Calculated properties

We ran r2SCAN+rVV10 on AgIn3As2Se2 (P-4m2) and found that its average volume per atom is 28 Å^3/atom.
When Pd3S8 (R-3) is calculated with DFT (r2SCAN), the density ρ is 4.74 g/cm³, the formation energy ΔEcp relative to the most competing phases is 57 meV/atom, the atomisation energy per atom is 3.49 eV atom⁻¹ and the density of states at the Fermi energy is 0.39 per eV per atom.